Computed values

CS2 (Pbcn), at 2 GPa | DFT-r2SCAN (remark: doubtful: it includes the strain energy of another functional's geometry) | enthalpy with the P42/mnm phase taken as zero: -10.02 meV per atom
tetragonal CSe2 (P42/mnm, #136), 4 GPa, relaxed from the P41212 structure | rVV10 | enthalpy with the P42/mnm phase taken as zero: 2.25 meV per atom